First-principles data

r²SCAN run on Mo1 N4 Nb3 (P-6m2) finished: elastic constant C33 = 646.4 GPa, elastic constant C44 = 168.6 GPa, Poisson's ratio (Hill average) = 0.261, longitudinal speed of sound in a polycrystal = 8.365 km/s, transverse speed of sound in a polycrystal = 4.754 km/s, elastic Debye temperature = 718.6 K
GGA-PBEsol run on B1 In1 P2 (P3m1) finished: elastic constant C33 = 260.0 GPa, elastic constant C44 = 40.27 GPa, Poisson's ratio (Hill average) = 0.290, Vickers hardness (empirical estimate) = 6.468 GPa, longitudinal speed of sound in a polycrystal = 5.743 km/s, transverse speed of sound in a polycrystal = 3.122 km/s
GGA-PBEsol run on wurtzite SiGe finished: elastic constant C33 = 191.6 GPa, elastic constant C44 = 45.37 GPa, Poisson's ratio (Hill average) = 0.215, Vickers hardness (empirical estimate) = 8.663 GPa, longitudinal speed of sound in a polycrystal = 6.331 km/s, transverse speed of sound in a polycrystal = 3.815 km/s
r²SCAN run on C2 Hf1 Zr1 (P4/mmm), on the lattice of ZrTaC2 finished: elastic constant C33 = 662.8 GPa, elastic constant C44 = 186.6 GPa, Drude plasma energy (mean over directions) = 3.322 eV, Drude plasma energy (in the basal plane) = 3.325 eV, Drude plasma energy (along c) = 3.317 eV, resistivity times mean free path, ρλ (mean over directions) = 31.24 10⁻¹⁶ Ω m²
GGA-PBEsol run on delafossite silver indium oxide (R-3m), at 8 GPa finished: elastic constant C33 = 396.5 GPa, elastic constant C44 = 2.61 GPa, Poisson's ratio (Hill average) = 0.428
GGA-PBEsol run on Ge3Sn (P-4m2) finished: elastic constant C33 = 94.73 GPa, elastic constant C44 = 44.80 GPa, Poisson's ratio (Hill average) = 0.245, Vickers hardness (empirical estimate) = 5.451 GPa, longitudinal speed of sound in a polycrystal = 4.429 km/s, transverse speed of sound in a polycrystal = 2.573 km/s
GGA-PBEsol run on BaAuP (P63/mmc) finished: elastic constant C33 = 88.19 GPa, elastic constant C44 = 33.93 GPa, Poisson's ratio (Hill average) = 0.270, longitudinal speed of sound in a polycrystal = 3.778 km/s, transverse speed of sound in a polycrystal = 2.121 km/s, elastic Debye temperature = 241.1 K
GGA-PBEsol run on 2H-copper indium oxide finished: elastic constant C33 = 337.6 GPa, elastic constant C44 = 17.17 GPa, Poisson's ratio (Hill average) = 0.376, longitudinal speed of sound in a polycrystal = 5.364 km/s, transverse speed of sound in a polycrystal = 2.394 km/s, elastic Debye temperature = 336.2 K
GGA-PBEsol run on As1 Ga2 P1 (P3m1) finished: elastic constant C33 = 170.7 GPa, elastic constant C44 = 38.30 GPa, Poisson's ratio (Hill average) = 0.243, Vickers hardness (empirical estimate) = 7.134 GPa, longitudinal speed of sound in a polycrystal = 5.404 km/s, transverse speed of sound in a polycrystal = 3.147 km/s
r²SCAN run on Hf3 Mo1 N4 (P-6m2) finished: elastic constant C33 = 541.9 GPa, elastic constant C44 = 82.48 GPa, Poisson's ratio (Hill average) = 0.305, longitudinal speed of sound in a polycrystal = 6.008 km/s, transverse speed of sound in a polycrystal = 3.183 km/s, elastic Debye temperature = 473.5 K
GGA-PBEsol run on Rb1 S2 Y1 (R-3m) finished: elastic constant C33 = 83.49 GPa, elastic constant C44 = 28.24 GPa, Poisson's ratio (Hill average) = 0.244, longitudinal speed of sound in a polycrystal = 4.762 km/s, transverse speed of sound in a polycrystal = 2.772 km/s, elastic Debye temperature = 307.4 K
r²SCAN run on Mo1 Nb1 P3 Ta1 (P3m1) finished: elastic constant C33 = 440.0 GPa, elastic constant C44 = 188.9 GPa, Drude plasma energy (mean over directions) = 3.378 eV, Drude plasma energy (in the basal plane) = 3.451 eV, Drude plasma energy (along c) = 3.225 eV, resistivity times mean free path, ρλ (mean over directions) = 18.99 10⁻¹⁶ Ω m²